Calculated properties

r2SCAN meta-GGA gives WN2H in R3m an atomic volume of 9.8 Å^3/atom.

r2SCAN+rVV10 with independent particles and HSE06's gap predicts that SnSO4 in Pnma has an independent-particle electronic dielectric constant of 3.46, an Abbe no. of 35.5, a polarization anisotropy of the absorption onset of 0.29 eV and a linear absorption coefficient at a wavelength of 589 nm of 0.00 per μm.

r2SCAN+rVV10 gives BaI2 in P-62m (remark: without LO-TO splitting) a maximum zone-center phonon frequency (no LO-TO splitting) of 112 cm-1.

r2SCAN meta-GGA gives HgCdI4 in Pban a m*_DOS,e of 0.27 m_0, a minimum directional electron effective mass of 0.25 m_0, a heaviest principal electron mass of 0.32 m_0, an energy separation to the next conduction band at the CBM of 0.86 eV, a hole density-of-states effective mass of 2.24 m_0 and a minimum eigenvalue of the hole effective-mass tensor of 1.06 m_0.